crystal & space group & method & net magnetic moment μ [μB/atom] \\
\hline
intermetallic Cs2HgSn & C2, monoclinic & DFT-r2SCAN & 0.00 \\
Ba5Mn3As2F10 & P4mm & r2SCAN+U & 0.25 \\
NiCoO3 & R-3 & r2SCAN+rVV10 & 0.20 \\
SrFe2O4 & C2/m & DFT-r2SCAN & 0.00 \\
Li4MgIrO6 & C2 & DFT-r2SCAN & 0.00 \\
potassium copper tantalum sulfide (KCu2TaS4) & Ama2, orthorhombic & DFT-r2SCAN & 0.00 \\
MgMn2N3 & P3112 & DFT-r2SCAN & 0.00 \\
YAlCl6 & P312 & r2SCAN+rVV10 & 0.00 \\